Calculated properties

formula	space group	system	functional	remark	result
Ta5Ge3	I4/mcm	r2SCAN structure	r²SCAN with spin–orbit coupling	-	product of bulk resistivity and electron mean free path for current along a, with constant mean free path 52.4 ×10⁻¹⁶ Ω m²; c-axis ρ₀λ figure of merit in the constant-mean-free-path approximation 28.0 ×10⁻¹⁶ Ω m²; constant-mean-free-path ρλ (harmonic mean over the three principal axes) 40.6 ×10⁻¹⁶ Ω m²
PdSe	P42/m	r2SCAN structure	PBEsol	its Fermi surface is small, so slight doping could change this greatly; it has a gap, or nearly one, in some functional, so may be no metal	product of bulk resistivity and electron mean free path for current along a, with constant mean free path 269 ×10⁻¹⁶ Ω m²; c-axis ρ₀λ figure of merit in the constant-mean-free-path approximation 244 ×10⁻¹⁶ Ω m²; constant-mean-free-path ρλ (harmonic mean over the three principal axes) 260 ×10⁻¹⁶ Ω m²
PdCaSi	P2_1/c	r2SCAN structure, axes b < a < c	PBEsol	-	constant-mean-free-path ρλ (harmonic mean over the three principal axes) 25.6 ×10⁻¹⁶ Ω m²
La4C2Br5	Immm	r2SCAN structure, axes a < b < c	PBEsol	without dispersion, so weakly bound layers or chains may lie too far apart	product of bulk resistivity and electron mean free path for current along a, with constant mean free path 27.7 ×10⁻¹⁶ Ω m²; (ρ₀λ)_b, constant mean free path 241 ×10⁻¹⁶ Ω m²; c-axis ρ₀λ figure of merit in the constant-mean-free-path approximation 2110 ×10⁻¹⁶ Ω m²; constant-mean-free-path ρλ (harmonic mean over the three principal axes) 73.7 ×10⁻¹⁶ Ω m²
Ni4LuP2	P4_2/mnm	r2SCAN structure	r²SCAN with spin–orbit coupling	-	product of bulk resistivity and electron mean free path for current along a, with constant mean free path 21.1 ×10⁻¹⁶ Ω m²; c-axis ρ₀λ figure of merit in the constant-mean-free-path approximation 12.9 ×10⁻¹⁶ Ω m²; constant-mean-free-path ρλ (harmonic mean over the three principal axes) 17.4 ×10⁻¹⁶ Ω m²
CdCoLa4	F-43m	r2SCAN structure	HSE06	-	product of bulk resistivity and electron mean free path, ρ₀λ, for constant mean free path 43.9 ×10⁻¹⁶ Ω m²
T′-PdLa2O4	-	r2SCAN structure	LAK	it has a gap, or nearly one, in some functional, so may be no metal	product of bulk resistivity and electron mean free path for current along a, with constant mean free path 40.3 ×10⁻¹⁶ Ω m²; c-axis ρ₀λ figure of merit in the constant-mean-free-path approximation 8940 ×10⁻¹⁶ Ω m²; constant-mean-free-path ρλ (harmonic mean over the three principal axes) 60.3 ×10⁻¹⁶ Ω m²
RhSc3C4	C2/m	r2SCAN structure, axes c < a < b	LAK	-	constant-mean-free-path ρλ (harmonic mean over the three principal axes) 40.7 ×10⁻¹⁶ Ω m²
Al2Ni6Y3	Im-3m	r2SCAN structure	LAK	-	product of bulk resistivity and electron mean free path, ρ₀λ, for constant mean free path 27.8 ×10⁻¹⁶ Ω m²
A15 Nb3Si	-	r2SCAN structure	HSE06	the lattice has imaginary phonons at 295 K in one or more functionals	product of bulk resistivity and electron mean free path, ρ₀λ, for constant mean free path 9.70 ×10⁻¹⁶ Ω m²
Zr3Cu4Ge2	P-62m	r2SCAN structure	PBEsol	-	product of bulk resistivity and electron mean free path for current along a, with constant mean free path 33.7 ×10⁻¹⁶ Ω m²; c-axis ρ₀λ figure of merit in the constant-mean-free-path approximation 35.5 ×10⁻¹⁶ Ω m²; constant-mean-free-path ρλ (harmonic mean over the three principal axes) 34.3 ×10⁻¹⁶ Ω m²
bcc Nb	-	-	HSE06	not checked against measurements	product of bulk resistivity and electron mean free path, ρ₀λ, for constant mean free path 4.04 ×10⁻¹⁶ Ω m²
La2RhIn8	P4/mmm	r2SCAN structure	HSE06	-	product of bulk resistivity and electron mean free path for current along a, with constant mean free path 14.6 ×10⁻¹⁶ Ω m²; c-axis ρ₀λ figure of merit in the constant-mean-free-path approximation 33.1 ×10⁻¹⁶ Ω m²; constant-mean-free-path ρλ (harmonic mean over the three principal axes) 18.0 ×10⁻¹⁶ Ω m²
Ru2Al3	I4/mmm	-	TASK	not checked against measurements	product of bulk resistivity and electron mean free path for current along a, with constant mean free path 13.7 ×10⁻¹⁶ Ω m²; c-axis ρ₀λ figure of merit in the constant-mean-free-path approximation 34.8 ×10⁻¹⁶ Ω m²; directionally averaged resistivity–mean free path product, constant-λ approximation 17.1 ×10⁻¹⁶ Ω m²
HgCsBr3	Pm-3m	r2SCAN structure	r²SCAN with spin–orbit coupling	without dispersion, so weakly bound layers or chains may lie too far apart	product of bulk resistivity and electron mean free path, ρ₀λ, for constant mean free path 131 ×10⁻¹⁶ Ω m²
6R-CaSi2	R-3m	-	PBEsol	not checked against measurements	product of bulk resistivity and electron mean free path for current along a, with constant mean free path 30.2 ×10⁻¹⁶ Ω m²; c-axis ρ₀λ figure of merit in the constant-mean-free-path approximation 63.8 ×10⁻¹⁶ Ω m²; directionally averaged resistivity–mean free path product, constant-λ approximation 36.6 ×10⁻¹⁶ Ω m²
AlLu	Pbcm	r2SCAN structure, axes c < a < b	r2SCAN	-	product of bulk resistivity and electron mean free path for current along a, with constant mean free path 30.5 ×10⁻¹⁶ Ω m²; (ρ₀λ)_b, constant mean free path 27.9 ×10⁻¹⁶ Ω m²; c-axis ρ₀λ figure of merit in the constant-mean-free-path approximation 15.6 ×10⁻¹⁶ Ω m²; constant-mean-free-path ρλ (harmonic mean over the three principal axes) 22.6 ×10⁻¹⁶ Ω m²
Ga2Y	P6/mmm	r2SCAN structure	PBEsol	the lattice has imaginary phonons at 295 K in one or more functionals	product of bulk resistivity and electron mean free path for current along a, with constant mean free path 13.7 ×10⁻¹⁶ Ω m²; c-axis ρ₀λ figure of merit in the constant-mean-free-path approximation 17.4 ×10⁻¹⁶ Ω m²; constant-mean-free-path ρλ (harmonic mean over the three principal axes) 14.8 ×10⁻¹⁶ Ω m²
NbTe4	P4/mcc	r2SCAN structure	LAK	without dispersion, so weakly bound layers or chains may lie too far apart	product of bulk resistivity and electron mean free path for current along a, with constant mean free path 72.8 ×10⁻¹⁶ Ω m²; c-axis ρ₀λ figure of merit in the constant-mean-free-path approximation 23.1 ×10⁻¹⁶ Ω m²; constant-mean-free-path ρλ (harmonic mean over the three principal axes) 42.4 ×10⁻¹⁶ Ω m²
Ni6MgSi6	P6/mmm	r2SCAN structure	PBEsol	-	product of bulk resistivity and electron mean free path for current along a, with constant mean free path 22.6 ×10⁻¹⁶ Ω m²; c-axis ρ₀λ figure of merit in the constant-mean-free-path approximation 8.25 ×10⁻¹⁶ Ω m²; constant-mean-free-path ρλ (harmonic mean over the three principal axes) 14.3 ×10⁻¹⁶ Ω m²
ReTaSi	P-62m	r2SCAN structure	HSE06	-	product of bulk resistivity and electron mean free path for current along a, with constant mean free path 22.0 ×10⁻¹⁶ Ω m²; c-axis ρ₀λ figure of merit in the constant-mean-free-path approximation 12.4 ×10⁻¹⁶ Ω m²; constant-mean-free-path ρλ (harmonic mean over the three principal axes) 17.5 ×10⁻¹⁶ Ω m²
Pt5Ca	P6/mmm	r2SCAN structure	r²SCAN with spin–orbit coupling	-	product of bulk resistivity and electron mean free path for current along a, with constant mean free path 16.5 ×10⁻¹⁶ Ω m²; c-axis ρ₀λ figure of merit in the constant-mean-free-path approximation 10.7 ×10⁻¹⁶ Ω m²; constant-mean-free-path ρλ (harmonic mean over the three principal axes) 14.0 ×10⁻¹⁶ Ω m²
RhNiP	P4/nmm	r2SCAN structure	r2SCAN	-	product of bulk resistivity and electron mean free path for current along a, with constant mean free path 29.7 ×10⁻¹⁶ Ω m²; c-axis ρ₀λ figure of merit in the constant-mean-free-path approximation 35.0 ×10⁻¹⁶ Ω m²; constant-mean-free-path ρλ (harmonic mean over the three principal axes) 31.3 ×10⁻¹⁶ Ω m²
Sn6Zn3Ca2	Cmcm	r2SCAN structure, axes c < a < b	PBEsol	-	product of bulk resistivity and electron mean free path for current along a, with constant mean free path 27.1 ×10⁻¹⁶ Ω m²; (ρ₀λ)_b, constant mean free path 46.8 ×10⁻¹⁶ Ω m²; c-axis ρ₀λ figure of merit in the constant-mean-free-path approximation 26.1 ×10⁻¹⁶ Ω m²; constant-mean-free-path ρλ (harmonic mean over the three principal axes) 31.1 ×10⁻¹⁶ Ω m²